First-principles data

| Crystal | Symmetry | Theory | Volume [Å³ per atom] |
|---|---|---|---|
| Ca4CdCu3O8 | #139 | PBEsol | 12 |